Calculated properties

## CuPd3Fe2C in No. 227
PBE results
largest atomic spin magnetic moment: 2.790 μ_B